First-principles data

| compound | space group | system | theory | remark | isotropic ¹⁴N hyperfine coupling a [MHz] | axial ¹⁴N hyperfine coupling b (A∥ = a + 2b) [MHz] |
|---|---|---|---|---|---|---|
| wurtzite GaN | P63mc | Fe on Ga's site next to Li on Ga's site, charge -2, spin 5/2, about Cs symmetry, nucleus: N with 3 Ga at 1.93 to 1.94 Å and 1 Fe at 2.02 Å, 2.02 Å from the atom with the most spin | r2SCAN on HSE06 geometries | in a test radical the isotropic part was over 25% off the all-electron value | 7.37 | 1.06 |